Task: estimate the r²SCAN+rVV10 result for ZnSnSbP (Cc, no. 9).
Answer: formation energy -0.15 eV atom⁻¹

Q: What does r²SCANh give for HgZnO2 (R-3m, no. 166) (no spin)?
A: The formation energy is -0.95 eV atom⁻¹.

Q: What does DFT-r2SCAN give for MgVO3 (Cmcm)?
A: The formation energy is -2.83 eV atom⁻¹.

Q: What does r²SCAN+rVV10 give for BaGe2P2 (P42mc)?
A: The formation energy is -0.64 eV atom⁻¹.

Task: estimate the DFT-r2SCAN result for PaMnSi2 (Pnma, no. 62).
Answer: formation energy -0.54 eV atom⁻¹

Task: estimate the DFT-r2SCAN result for BeCdSi2P4 (I-4, no. 82).
Answer: formation energy -0.32 eV atom⁻¹

Task: estimate the DFT-r2SCAN result for Ta2SeS2 (P21/m, no. 11).
Answer: formation energy -1.07 eV atom⁻¹

Q: What does DFT-r2SCAN give for HfMnFe4 (F-43m, no. 216)?
A: The formation energy is -0.13 eV atom⁻¹.

Task: estimate the DFT-r2SCAN result for chalcopyrite AgGaSe2.
Answer: formation energy -0.54 eV atom⁻¹
Measurements on it find a formation enthalpy of -0.6203 eV/atom (298 K, EMF).

Q: What does DFT-r2SCAN give for Ni7InAs2 (I4/mmm, no. 139)?
A: The formation energy is -0.17 eV atom⁻¹.

Q: What does DFT-r2SCAN give for Eu2ZnSn3 (P63/mmc, no. 194)?
A: The formation energy is -0.61 eV atom⁻¹.

Q: What does DFT-r2SCAN give for ZrCuGeAs (P4/nmm)?
A: The formation energy is -0.66 eV atom⁻¹.

Q: What does DFT-r2SCAN give for Li2IrGa (F-43m, no. 216)?
A: The formation energy is -0.45 eV atom⁻¹.

Task: estimate the DFT-r2SCAN result for Y3Ru2Hg (P4/mmm).
Answer: formation energy -0.45 eV atom⁻¹

Task: estimate the DFT-HSE06 result for SrAu2SnSe4 (I222, no. 23).
Answer: formation energy -0.75 eV atom⁻¹

Task: estimate the r²SCAN+rVV10 result for Th2Mg3Cd (P63/mmc).
Answer: formation energy -0.06 eV atom⁻¹

Task: estimate the DFT-r2SCAN result for Ti2NbSn (Fm-3m, no. 225).
Answer: formation energy -0.29 eV atom⁻¹

Task: estimate the r²SCAN+rVV10 result for Sc3Ir2In3 (P-62m).
Answer: formation energy -0.75 eV atom⁻¹

Task: estimate the r²SCAN+rVV10 result for MgHg2CdTe4 (I-42m, no. 121).
Answer: formation energy -0.46 eV atom⁻¹

Task: estimate the r²SCAN+rVV10 result for half-Heusler TmNiSb.
Answer: formation energy -1.01 eV atom⁻¹

Task: estimate the DFT-r2SCAN result for CaPbAl4O8 (Imm2, no. 44).
Answer: formation energy -3.00 eV atom⁻¹

Q: What does DFT-r2SCAN give for Li3InO3 (P-31c)?
A: The formation energy is -1.95 eV atom⁻¹.

Q: What does r²SCAN+rVV10 give for clinopyroxene NaScGe2O6?
A: The formation energy is -2.47 eV atom⁻¹.

Q: What does DFT-r2SCAN give for Sc3GeN (P4/mbm, no. 127)?
A: The formation energy is -1.30 eV atom⁻¹.

Task: estimate the r²SCAN+rVV10 result for TbBr (R-3m, no. 166).
Answer: formation energy -1.46 eV atom⁻¹

Q: What does HSE06+D3 give for CsTaB2O6 (Pmn21, no. 31)?
A: The formation energy is -2.69 eV atom⁻¹.

Q: What does DFT-r2SCAN give for Li2GeN2 (P21/c, no. 14)?
A: The formation energy is -0.54 eV atom⁻¹.

Task: estimate the DFT-r2SCAN result for Sc6Rh7Al16 (Fm-3m, no. 225).
Answer: formation energy -0.90 eV atom⁻¹

Q: What does DFT-r2SCAN give for ZrTa2N (P4/nmm, no. 129)?
A: The formation energy is -0.97 eV atom⁻¹.

Task: estimate the DFT-HSE06 result for MgHfO3 (I4/mcm).
Answer: formation energy -2.90 eV atom⁻¹

Q: What does DFT-r2SCAN give for Sr2TaN3 (C2/c)?
A: The formation energy is -1.36 eV atom⁻¹.

Q: What does DFT-r2SCAN give for Pr3RuSi3 (C2/m, no. 12)?
A: The formation energy is -0.80 eV atom⁻¹.